Computed values

According to MS2, tetragonal WSi2 has a net moment of 0.00 μB/atom.
At the r2SCAN level, Cd3BeO4 (P-43n) shows a bulk modulus of 143 GPa.
According to r2SCAN, TiV2WO10 (Pc) has a shear modulus of 40 GPa and a Young's modulus of 91 GPa.
At the r2SCAN level, YHfN2 (P4/mmm) shows a volume of 12.9 Å³/atom.